Computed values

Task: estimate the DFT (PBEsol) result for Rb2BiAsO6 in Fm-3m (remark: doubtful).
Answer: Young's modulus (Hill average) 182.8 GPa, Poisson's ratio (Hill average) 0.093 and longitudinal speed of sound in a polycrystal 5.258 km/s

Task: estimate the DFT (LDA) result for the (110) surface of rock-salt HfC in Fm-3m (19.4 Å film).
Answer: work function 3.88 eV
Measurements on HfC (Fm-3m) find a work function of 3.47 eV (298 K).

Task: estimate the DFT (LDA) result for a neutral N self-interstitial in beta-silicon nitride (supercell size: 28 atoms, chemical potential limit: N-rich) (remark: doubtful: it includes the strain energy of another functional's geometry).
Answer: formation energy 4.36 eV

Task: estimate the WC result for the (110) surface of α-Sn in Fd-3m (4.7 Å film, hydrogen-capped).
Answer: electron affinity 3.47 eV